Calculations on C$_2$H$_2$* + O* → CHC* + OH* on Ir(100) with rev-vdW-DF2 (remark: this method missed its lab check) yield an activation barrier from the separately adsorbed reactants of 1.32 eV. With r2SCAN+rVV10, we obtain for InMe3 adsorbed on fluorinated hexagonal La2O3(0001), with 15.0 F per nm² (not dissociated, surface concentration 0.83E14 cm-2) (remark: not checked against measurements; one of several forms of this termination; the surface is metastable, as it has a lower form) an adsorption energy (negative if bound) of -1.10 eV. With ωB97M-V/SMD//B3LYP-D4, we obtain for the aqueous oxidation of the Si-As bond of SiH2(OH)-AsH2 (a cluster model of arsenic-doped silicon) by H2O2 with HCl (3 further explicit waters, etchant at 1 mol/L, its parts already together, multistep oxidation) (remark: this method missed its lab check; no saddle was found, so a constrained structure stands in for it) a Gibbs energy of the first transition state relative to the separated reactants (Si-O forms, 25 °C) of 49.3 kJ/mol. With a collision-limit estimate on ωB97M(2)//PBE0-D3(BJ), we obtain for the gas-phase reaction Cr(PF3)5 → Cr(PF3)4 + PF3 (remark: not checked against measurements) a log10 of an upper bound on the high-pressure rate constant in s⁻¹ (200 °C) of -1.4, a log10 of an upper bound on the high-pressure rate constant in s⁻¹ (300 °C) of 2.2 and a log10 of an upper bound on the high-pressure rate constant in s⁻¹ (400 °C) of 4.7. Calculations on the band of the bend of CH bonded to two C and Hf (mixed with the C-C stretch of CH bonded to two C and Hf; the highest in wavenumber of 6 such; 2 modes per cell) at the reacting site after the step O-H* + (O)2Hf(C5H5)(NMe2)* → (O)3Hf(C5H5)* + HNMe2 (earlier: HfCp(NMe2)3 binds at O-H and loses NMe2 as HNMe2, then the grafted group loses NMe2 as HNMe2 to another O-H) on OH-terminated amorphous SiO$_2$ (4.1 OH nm⁻²) (1.5 nm² supercell) with rev-vdW-DF2 (remark: not checked against measurements; one small patch, and a learned potential made the glass; the product may have lower forms) yield an infrared intensity (per cell, field normal to the surface) of 0.1 km/mol. Calculations on a strontium–strontium defect pair (SrHf–SrHf) in o-hafnium dioxide (No. 29) (charge -1, spin 1/2, about C1 symmetry, nucleus: Sr with 8 O at 2.33 to 2.96 Å, part of the defect, 2.33 Å from the atom with the most spin) with r2SCAN on HSE06 geometries (remark: the electron may be partly the host's own) yield a quadrupole coupling eQVzz/h of ⁸⁷Sr of -84.9 MHz and a net spin on the atom (in its Voronoi cell) of 0.022 electrons. Calculations on an In atom (bonded to 6 O; 3.01 Å from the defect) at an O vacancy with one H 2.5 Å away (charge -1; as H on metal; the missing O was bonded to 3 In and 1 Zn; the metals nearest to the vacant site are In at 1.6 Å, In at 1.8 Å, Zn at 2.7 Å, In at 2.7 Å and In at 3.3 Å) in amorphous 5:1:3 indium-gallium-zinc oxide with LAK on r2SCAN geometries (remark: such values missed their lab check, which had only other elements; a learned potential made the glass; metals trap two of the electrons, and in HSE06 such forms are almost never as stable as charge +1) yield a quadrupole coupling C_Q of ¹¹⁵In of -242 MHz. With ωB97M-V/SMD//B3LYP-D4, we obtain for the aqueous reaction H2O + H16GeOSi9 (SMILES O[Si]12[SiH2][SiH]3[SiH2][SiH]([SiH2][SiH]([SiH2]3)[GeH2]1)[SiH2]2) → H18GeO2Si9 (SMILES O[Si]1(O)[SiH2][SiH]2[SiH2][SiH]([GeH3])[SiH2][SiH]([SiH2]2)[SiH2]1) (undissociated molecules at 1 mol/L in pure water, no explicit solvent) (remark: checked against only a few measurements) a Gibbs energy of reaction at 25 °C of -40.7 kJ/mol and an electronic energy of reaction of -63.5 kJ/mol. With optB88-vdW//rev-vdW-DF2, we obtain for the reaction ScCp2Cl* → ScCpCl* + (Cp)* on Al/Sc-terminated Al3Sc(111) precovered with 6.9 CH3 per nm² (2.03 nm² surface supercell) (remark: the same calculation in rev-vdW-DF2 missed its lab check on clean surfaces' barriers; the barrier may be far too high, as the path may not begin at the reactant's lowest pose; DFT didn't follow the whole path; it binds differently on the clean surface; the clean surface's value is doubtful) an energy of the transition state less that on the clean surface, both relative to the gas of 2.02 eV. With DFT-r2SCAN, we obtain for Au migration by the interstitial mechanism in cubic Sc2O3 (Ia-3) (path: the lowest for long-range travel, charge +1) (remark: not checked against measurements) a migration barrier of 1.27 eV. With binary-encounter-Bethe (BEB) theory on G0W0 levels//ωB97X-D3(BJ), we obtain for gaseous ZnMe(NSi2H6) (name: (disilylamido)(methyl)zinc) (remark: this method missed its lab check) a peak total electron-impact ionization cross section of 16.3 Å². With DFT-HSE06, we obtain for a vacant oxygen site (VO) in theta-aluminium oxide (O site in a shell of 3 Al, mean radius 1.79 Å, charge states 0 and -1 with net moments of 0 μB and 1 μB respectively) (remark: from an extrapolated curve; such barriers missed their lab check, and real ones can be far lower) a Marcus capture barrier (electron capture at charge 0) of 0.26 eV. With r2SCAN + harmonic transition-state theory, we obtain for the dangling orbital on indium coordinated by two P and one O in the vicinity of the interface that Al$_2$O$_3$ forms with the In-terminated (001) surface of InP (0.4 Å into the InP from interface 2, the lower cation-terminated (001) face of InP against Al2O3, total charge 0, reaction: In-H + H2O → In-OH + H2) (remark: one path at one site in one model; an end point may not be fully relaxed; only H's modes are counted; no tunnelling; not checked against measurements) a kinetic isotope effect on the reverse rate, hydrogen over deuterium (at 125 °C) of 1.8 and a kinetic isotope effect on the reverse rate, hydrogen over deuterium (at 400 °C) of 1.9. Calculations on an In atom (bonded to 6 O; 2.86 Å from the defect) at interstitial H (charge -1; as H on metal; nearest metals In at 1.8 Å, Zn at 1.9 Å, Zn at 2.1 Å, In at 2.9 Å and In at 2.9 Å) in amorphous indium zinc oxide with an atomic In:Zn ratio of 1:2 with HSE06 on r2SCAN geometries (remark: such values missed their lab check, which had only other elements; a learned potential made the glass; usually not the lowest form at this charge) yield a quadrupole coupling C_Q of ¹¹⁵In of -148 MHz. Calculations on detachment of acac from BH$_2$ in BH$_2$OC(CH$_3$)(CHC(CH$_3$)(O))* on Mo(110), with both fragments remaining adsorbed (acac: acetylacetonate) with optB88-vdW//rev-vdW-DF2 (remark: the same calculation in rev-vdW-DF2 missed its lab check; a lower, chelated state may have been missed) yield an activation barrier from the adsorbed reactant of 0.49 eV. With transition-state theory on RPBE with r2SCAN+rVV10's prefactor, we obtain for a single Cr adatom at a B step (with a triangular microfacet) of Cu(111) (remark: the same calculation in r2SCAN+rVV10 missed its lab check on barriers) a rate per path of hopping along the step's foot (25 °C) of 1e+09 s⁻¹, a rate per path of hopping along the step's foot (100 °C) of 4.7e+09 s⁻¹, a rate per path of hopping along the step's foot (250 °C) of 2.7e+10 s⁻¹ and a rate per path of hopping along the step's foot (400 °C) of 7.1e+10 s⁻¹. With harmonic transition-state theory on rev-vdW-DF2, we obtain for the reaction Rh(EtCp)(chd)* + O* → Rh(cyclo[C(CHCH3)CHCHCHCH])(chd)* + OH* on Rh(111) (chd: 1,3-cyclohexadiene) (remark: this method missed its lab check on barriers; an adsorbate's ring lies on the surface, and has nearly left its metal) a log10 of the backward rate constant in s⁻¹ (300 °C, per site at unit coverages) of -10.4. Calculations on copper on the germanium site (CuGe) in tetragonal germanium oxide (charge 0, spin 3/2, about Cs symmetry, nucleus: O with 2 Ge at 1.85 Å and 1 Cu at 1.95 Å, 1.95 Å from the atom with the most spin, mean of 2 alike) with DFT-HSE06 yield a net p spin on the atom (in its PAW sphere) of 0.116 electrons. With HSE06 on r2SCAN+rVV10 geometries, we obtain for antipolar orthorhombic (Pbca) Hf0.5Zr0.5O2 with Na on 6.25% of the cation sites and compensating vacancies on 4.69% of the O sites (stress-free, one quasi-random Hf15Zr15Na2O61 cell) (remark: not checked against measurements) a highest filled level relative to the polar Pca21 phase's (aligned at the anions) of -0.25 eV and a lowest empty level relative to the polar Pca21 phase's (aligned at the anions) of -0.18 eV. With PBEsol on rescaled r2SCAN geometries, we obtain for cleavage along the (100) plane of boron nitride (No. 216) (fracture surfaces ending in B and N layers respectively, originally 0.90 Å apart) (remark: not checked against measurements; may depend on the slab's thickness) a relaxed work of separation (both faces together, in the 1×1 cell) of 18.09 J/m² and a rigid work of separation (both faces together, unrelaxed) of 18.58 J/m². With HSE06+rVV10 on r2SCAN+rVV10 geometries, we obtain for one Y atom on free-standing monolayer 1H-MoSe2 with O in place of one Se of the upper face (remark: not checked against measurements; assumes that the spin changes freely) a barrier to pass through the sheet from its deepest site of 2.76 eV. Calculations on a surface Ga atom (bonded to 3 As, and to N of the adsorbate; 0.2 Å below the adsorbate-free surface's top heavy atom) beside intact adsorbed Ta(NMe2)5 on GaAs(110) (clean surface) (adsorbed at a surface density of 0.74 × 10¹⁴ per cm²) with r2SCAN ΔSCF on r2SCAN+rVV10 geometries (remark: its lab check passed, but had no case like this) yield a core-level Ga 2p3/2 binding-energy shift (relative to the substrate's own line) of -0.17 eV, an initial-state part of the Ga 2p3/2 shift (relative to the substrate's own line) of -0.45 eV and a final-state (screening) part of the Ga 2p3/2 shift (relative to the substrate's own line) of 0.28 eV. Calculations on the Si(NH$_2$)$_3$-OSiH$_3$ + H$_2$PO$_4$⁻ reaction in water (Si–O cleavage, silicon oxynitride cluster model) (3 added explicit waters, c(etchant) = 1 mol/L, along the associative path) with PBE0-D3(BJ)/SMD//B3LYP-D4 (remark: this method missed its lab check) yield a Gibbs energy of the fourth transition state relative to the separated reactants (Si-O forms, 25 °C) of 21.2 kJ/mol, a Gibbs energy of the fourth intermediate relative to the separated reactants (adduct, 25 °C) of -75.3 kJ/mol, a Gibbs energy of the fifth transition state relative to the separated reactants (H transfer, 25 °C) of -5.1 kJ/mol, a Gibbs energy of the fifth intermediate relative to the separated reactants (adduct, 25 °C) of -31.7 kJ/mol, a Gibbs energy of the sixth transition state relative to the separated reactants (Si-O breaks and H transfer, 25 °C) of 18.4 kJ/mol and a Gibbs energy of the product complex relative to the separated reactants (25 °C) of -44.2 kJ/mol. Calculations on the aqueous cleavage of the Hf-O bond of HfF3-OSi(OH)3 (a cluster model of a silicate of Hf) by HF2⁻ (3 further explicit waters, etchant at 1 mol/L, a path on which the metal first binds the new group) with ωB97M-V/C-PCM//B3LYP-D4 (remark: this method missed its lab check; in ωB97M-V/SMD it lies below a neighboring minimum, so is no barrier from that side; includes the metal's uptake of water; the metal may hold too few waters; forms with a further bridge, which can be much lower, were left out) yield a Gibbs energy of the third transition state relative to the separated reactants (H transfer, 25 °C) of -184.8 kJ/mol. Calculations on the recoil ejection of Si from the surface of bare C54-TiSi2(001) (kick along the outward normal to the Si atom, which has 4 Si-Ti and 3 Si-Si bonds to the surface and is outermost, 1.57 nm² cell at 0 K, one trajectory after a recoil of 5.949 eV) with r2SCAN molecular dynamics yield a magnetic moment within the Si's atomic spheres (at 8.43 fs) of 0.00 μB, a magnetic moment within the Si's atomic spheres (at 17.45 fs) of 0.00 μB, a magnetic moment within the Si's atomic spheres (at 25.5 fs) of 0.00 μB, a magnetic moment within the Si's atomic spheres (at 36.18 fs) of 0.00 μB, a magnetic moment within the Si's atomic spheres (at 48.9 fs) of 0.34 μB and a magnetic moment within the Si's atomic spheres (at 64.62 fs) of 0.50 μB. With DFT-r2SCAN, we obtain for a nitrogen–strontium defect pair (NO–SrHf) in ordered Hf$_{0.5}$Zr$_{0.5}$O$_2$ (No. 7) (chemically ordered alloy, most stable configuration at every charge state) (remark: the supercell may bias an open shell's anisotropy; not checked against measurements) a slope of the formation energy with tensile biaxial strain in the (001) plane (charge 0) of -231 meV/% and a slope of the formation energy with tensile strain under uniaxial stress along [100] (charge 0) of -97 meV/%. Calculations on a boron–sulfur defect pair (BC–SC) in 4H-carborundum (No. 186) (minimum-energy configuration at every charge state) with DFT-r2SCAN (remark: not checked against measurements) yield a relaxation volume (charge -1, Fermi level at the valence band top) of 16.1 Å³, a relaxation volume (charge -1, Fermi level at the conduction band bottom) of 15.8 Å³, a slope of the formation energy with tensile biaxial strain in the (001) plane (charge -1, Fermi level at the valence band top) of -413 meV/%, a slope of the formation energy with tensile strain under uniaxial stress along [100] (charge -1, Fermi level at the valence band top, minimum over orientations) of -179 meV/% and a slope of the formation energy with tensile strain under uniaxial stress along [100] (charge -1, Fermi level at the valence band top, maximum over orientations) of -138 meV/%. Calculations on an O atom (neighbours Zn at 1.95 Å (which has 4 O), Zn at 2.01 Å (5 O), Zn at 2.04 Å (4 O), Zn at 2.07 Å (4 O)) in amorphous 5:1:6 indium-gallium-zinc oxide (quenched, defect-free, sample ID 5, 1 eV broadening applied, energy calibrant: measured ZnO peak) with r2SCAN with a full core hole (remark: such values missed their lab check; a learned potential made the glass) yield an onset of the O K-edge absorption (where the cross-section reaches 0.25 Mb) of 532.13 eV, a centroid of the O K-edge absorption (over 528 to 548 eV) of 538.13 eV, a peak energy of the O K-edge absorption (1st of 2 peaks) of 535.2 eV and a peak energy of the O K-edge absorption (2nd of 2 peaks) of 546.4 eV. With PBEsol ΔSCF on r2SCAN+rVV10 geometries, we obtain for an F atom (bonded to C; one of 6 alike) of intact adsorbed hexafluorobutadiene on bare RuAl(110) (coverage 1.00 per nm²) (remark: not checked against measurements; at best metastable, as a reacted form is lower) a core-level F 1s binding-energy shift (relative to F bonded to C in gaseous C4F6, a mean over 6 such atoms, after adding the adsorbate-free surface's work function) of -3.64 eV. With DFT-PBEsol, we obtain for the band of the wag of SiH2 bonded to C and Si (mixed with the rock of CH3 bonded to Si; Si-C stretch of CH3 bonded to Si; one mode per cell) at the reacting site after the step SiH3CH3(g) → SiH2CH3* + H* (at the two atoms of one dimer (bare Si and bare Si)) on clean, 2×1-reconstructed (001) face of silicon (2.4 nm² supercell) (remark: not checked against measurements; the product may have lower forms) an infrared intensity (per cell, field normal to the surface) of 12 km/mol. Calculations on dissociation of adsorbed SiH$_3$CH$_3$ into adsorbed CH$_3$ and SiH$_3$ on the Si-terminated (112) surface of tetragonal MoSi$_2$ carrying 4.0 PF$_3$ per nm² (1.24 nm² surface supercell) with rev-vdW-DF2 (remark: this method missed its lab check on clean surfaces' barriers; the layer has a lower arrangement that the search missed; counts from the reactant's rearranged layer; the top may be too high, as its layer is in a higher form than the reactant's; the search may have missed a lower arrangement of the layer; only an estimate, as no saddle converged) yield an energy of the transition state relative to the gas-phase reactant of 1.56 eV. Calculations on Cd on Al's site in wurtzite AlN (P63mc) (charge 0, spin 1/2, about C3v symmetry, nucleus: N with 3 Al at 1.83 to 1.87 Å and 1 Cd at 2.12 Å, 3.49 Å from the atom with the most spin, mean of 3 alike) with DFT-HSE06 yield an isotropic ¹⁴N hyperfine coupling a of 1.34 MHz, an axial ¹⁴N hyperfine coupling b (A∥ = a + 2b) of 3.14 MHz, a quadrupole coupling eQVzz/h of ¹⁴N of 1.21 MHz, a field-gradient asymmetry η of 0.32, a net spin on the atom (in its Voronoi cell) of 0.058 electrons and a net s spin on the atom (in its PAW sphere) of 0.001 electrons.